Computed values

Crystal  Symmetry  System  Method  Remark  Result
TaMoO₄(111) surface  Cmmm  top layer 2 O, then TaMo  r²SCAN+U  -  γ_surf 1.5 J/m2
tetragonal scheelite BiVO4  I41/a  interstitial V  HSE06  -  (+5/+4) CTL above the VBM 1.17 eV; (+5/+4) CTL below the CBM 2.11 eV; (+4/+3) CTL above the VBM 1.64 eV; (+4/+3) CTL below the CBM 1.65 eV; (+3/+2) CTL above the VBM 1.91 eV; (+3/+2) CTL below the CBM 1.38 eV
platinous sulfide  P4₂/mmc  Pr incorporated on the Pt sublattice, in the growth that favours it most  r²SCAN with HSE06 band edges  further charges may be stable  E_form (EF at midgap) 1.50 eV
La2Zn2O5  Pnma  (001) surface, ending in 2 O over 2 O, O and Zn  r2SCAN  -  depth of empty surface states below the conduction band minimum 0.32 eV; directionally averaged tensile surface stress -0.1 N/m
CuC₄ONH₇Cl(110) surface  C2/m  top layer O, then H, from the bulk band edges  r²SCAN+rVV10  -  electron affinity (EA) 2.6 eV
Hf₂(AsO₄)₂(SO₄)  Cc  (010) surface plane, top layer half a plane of Hf, then O, 3 O, 2 O, 2 O, AsS, 3 O and O, from the bulk band edges  r2SCAN  -  electron affinity (EA) 2.8 eV
KNa₂YSi₆O₁₅  Imma  P incorporated on the Si sublattice, site 8h at 0 0.15 0.72, in the growth that favours it most  r²SCAN with HSE06 band edges  -  defect formation energy ΔHD,q (q = +1, EF = EV) -2.92 eV; defect formation energy ΔHD,q (q = -1, EF = EV) 7.61 eV
Cr₃RhN(100) surface  Pm3̄m  top layer Cr₂N, then CrRh  r2SCAN  -  E_vac − EF 4.1 eV
Ba₄RhSbO₈  Cmmm  Rh self-interstitial  r²SCAN with HSE06 band edges  further charges may be stable  ZPL position for electron capture by a center of charge +2 1.11 eV; reorganization energy for electron capture by the q = +2 defect 0.54 eV; mean phonon energy Eph for capture of an electron by the +2 charge state 57 meV; lower-bound Huang-Rhys factor for capture of an electron by the defect with charge +2 9.4; classical barrier height Eb for radiationless electron capture at defect charge +2 0.15 eV; PL band maximum ħω_max for radiative capture of a CBM electron in charge state +2 0.57 eV
FeUSe3  Cmcm  (010) surface, ending in half a plane of Fe over Se  r2SCAN  -  γ_surf 0.4 J/m2
NdRhIn₅  P4/mmm  neutral vacancy on the In sublattice, site 1c at 0.5 0.5 0, In-rich  r2SCAN  -  formation energy 1.1 eV
C40 niobium digermanide  -  isolated Co solute atom  r2SCAN  it replaces Ge  ΔH_soln (at solute saturation) 1.44 eV; solute relaxation volume -1.9 Å³ per solute atom; impurity magnetic moment 1.8 Bohr magnetons
TaMo₂B₂  P4/mbm  neutral vacancy on the Mo sublattice, Mo-rich  r2SCAN  -  unrelaxed defect formation energy 2.86 eV; net moment change 0.0 Bohr magnetons
Ta₀.₅Sb₁.₅O₅  C2/c  configurationally random alloy  r2SCAN  -  enthalpy of mixing -8.9 meV per atom; regular-solution coefficient of the mixing energy -0.166 eV per shared site; calculated density 7.20 g/cc; excess volume over the linear Vegard interpolation between end members 0.0 %
ordered In₀.₂₅Ga₀.₇₅As  P4̄3m  Mg incorporated on the Ga sublattice, in the growth that favours it most  r²SCAN+rVV10 with HSE06 band edges  -  E_form (EF at midgap) 0.36 eV
palladium(II) sulfite  P2₁/m  -  r²SCAN+rVV10  -  single-layer thickness (outermost atoms, center to center) 3.66 Å; interlayer distance in the bulk crystal 5.06 Å; distance of closest approach between atoms of different layers 2.95 Å
Sr₂CaBi₂(0001) surface  P3̄m1  top layer Sr, then Bi, from the bulk band edges  HSE06  -  valence band maximum below the vacuum level 2.9 eV
La5Ir4Sn10  P4/mbm  (210) surface, ending in Sn (out of LaSn2) over LaIrSn (out of LaIr2Sn2), LaSn, LaSn (out of LaSn2) and Sn  r2SCAN  -  E_vac − EF 4.0 eV
Sr3NiNb2O9  P-3m1  (01-12) surface, ending in half a plane of O over SrNbO  r²SCAN+U  -  γ_surf 1.1 J/m2
BiGa₂S₄  P4/nnc  Cl incorporated on the S sublattice, in the growth that favours it most  r²SCAN with HSE06 band edges  further charges may be stable  E_form (EF at midgap) 0.63 eV
orthorhombic carnegieite NaAlSiO₄  -  H at an interstitial site, in the growth that favours it most  r²SCAN with HSE06 band edges  -  defect formation energy ΔHD,q (q = +1, EF = EV) -1.86 eV; defect formation energy ΔHD,q (q = 0, EF = EV) 3.04 eV; defect formation energy ΔHD,q (q = -1, EF = EV) 7.40 eV
cobalt diphosphide  P2₁/c  O incorporated on the P sublattice, site 4e at 0.34 0.63 0.13, in the growth that favours it most  r²SCAN with HSE06 band edges  -  E_form (EF at midgap) 1.87 eV
zinc blende beryllium selenide  F4̄3m  As incorporated on the Se sublattice  r²SCAN with HSE06 band edges  further charges may be stable  (0/−1) CTL above the VBM 1.29 eV; (0/−1) CTL below the CBM 2.20 eV
nickel hexafluoroantimonate  P1̄  -  r²SCAN+U+rVV10  -  Ni-projected spin moment magnitude from a calculation with spin-orbit coupling 1.77 Bohr magnetons